At the r2SCAN+rVV10 level, Cs3PSe4 (Pnma, no. 62) shows a modulus of elasticity in shear of 6.0 GPa, a Young's modulus of elasticity of 16.1 GPa, a ν of 0.34, a crystallographic density Dx of 4.23 g/cm^3, an incompressibility K of 16.7 GPa and a universal anisotropy factor AU of 0.13.
At the r2SCAN+rVV10 level, C13H12O6 (P21, no. 4) shows a mean C Bader volume of 8.4 Å3, a mean H Bader volume of 5.9 Å3 and a mean O Bader volume of 15.0 Å3.
According to r2SCAN meta-GGA, Th4Ge3N2 (C2/m, no. 12) has a plasma frequency of 1.18 eV, a √⟨v_F²⟩ of 3.34 ×10⁵ m/s, a product of electrical resistivity ρ and carrier mean free path λ of 129 ×10⁻¹⁶ Ω m², a min. plasma freq. of 0.58 eV, a highest plasma frequency ωp in any direction of 1.51 eV and a resistivity–mean free path product along the best axis of 84.2 ×10⁻¹⁶ Ω m².
According to r2SCAN meta-GGA, Li3SrCuN2 (lithium strontium copper nitride) (I41md, no. 109) has an average Li Bader charge of 0.85 e, an average Sr Bader charge of 1.39 e, an average Cu Bader charge of 0.13 e and an average N Bader charge of -2.03 e.
According to r2SCAN+rVV10, K3Np3HfS8 (potassium neptunium hafnium sulfide) (R-3m, no. 166) has a Hf–S nearest-neighbor distance of 2.58 Å, a Np–S nearest-neighbor distance of 2.79 Å and a K–S nearest-neighbor distance of 3.17 Å.
At the r2SCAN+U level, CuVO3F (P-1, no. 2) shows a V NQCC (absolute value) of 5.66 MHz, a highest V NQR frequency of 1.20 MHz, a zz component of the F electric-field-gradient tensor in its principal axis system of 8.65 ×10²¹ V/m² and a (Vxx − Vyy)/Vzz at the F site of 0.97.
According to r2SCAN meta-GGA, Ag2NiMn2S6 (silver nickel manganese sulfide) (C2/m, no. 12) has an enthalpy of formation of -0.5 eV per atom.
According to r2SCAN meta-GGA, Ca5Pd6Sn (Immm) has a Pd–Sn nearest-neighbor distance of 2.81 Å and a Ca–Pd nearest-neighbor distance of 2.92 Å.